First-principles data

Q: What does DD-r2SCANH give for ordered Mg0.5Hg0.5O (R-3m) (at 12 GPa)?
A: The calculated direct band gap is 3.969 eV.